First-principles data

ferroelectric orthorhombic ZrO2
functional: DFT-PBEsol
calculated band gap: 3.84 eV
experiment: ZrO2 (phase not stated): band gap = 5.8 eV

GeBiSbTe4, atomically thin sheet, ΔL/L_0 = +2% along the in-plane direction orthogonal to a shortest lattice vector, other dimensions clamped
functional: DFT (LDA)
remark: doubtful
ionization potential: 5.58 eV

Ge6Si5C (P3m1, No. 156)
functional: DFT (LDA)
volume: 19.5 Å³/atom

MgHfAs2 (R-3m)
functional: PET-OMAD-S (machine-learned potential)
lowest optical phonon at the zone centre (negative if imaginary): 107.0 cm⁻¹

Ga3MnLa8 (P6_3mc, No. 186)
functional: DFT-PBE
volume: 29.5 Å³/atom

Fe4N (Pm-3m)
functional: DFT-PBE
remark: doubtful
longitudinal speed of sound in a polycrystal: 6.351 km/s
transverse speed of sound in a polycrystal: 2.629 km/s
elastic Debye temperature: 399.1 K

Ti6ZrN7 (C2/m, No. 12)
functional: DFT-PBEsol
volume: 9.7 Å³/atom

Rh
functional: DFT-PBEsol
density of states within about 0.2 eV of the Fermi level: 1.350 states/eV per atom
mean Fermi velocity: 5.913 10⁵ m/s

SnSi4C5 (R3m), +6.75% shear strain between [1-100] and [0001]
functional: DFT-PBE
mean distance to the nearest neighbour: 1.909 Å
shortest distance from Sn to its first shell of neighbours: 2.049 Å
longest distance from Sn to its first shell of neighbours: 2.222 Å

AlGa2YN4 (Pm, No. 6), (001)-plane biaxial strain: -0.8%
functional: PET-OMAD-S (machine-learned potential)
volume: 12.5 Å³/atom

HfZrIrP (Pm)
functional: DFT (LDA)
density of states within about 0.2 eV of the Fermi level: 0.642 states/eV per atom

GaAl2P2Sb (P3m1), on the lattice of GaAl2P2As
functional: DFT-PBEsol
mean distance to the nearest neighbour: 2.343 Å
mean distance from the Sb site to its 4 nearest neighbours: 2.519 Å

VTiO4 (I-4m2, No. 119)
functional: DFT-PBE
remark: doubtful: it includes the strain energy of another functional's geometry
formation energy: -2.74 eV/atom

Nb3Ta2C2N3 (Amm2, No. 38), (001)-plane biaxial strain: +2%
functional: RPBE
calculated band gap: 0.00 eV

CoTe (P6_3/mmc, No. 194)
functional: LAK
volume: 18.4 Å³/atom

InY3N4 (R-3m, No. 166)
functional: SCAN
calculated band gap: 1.33 eV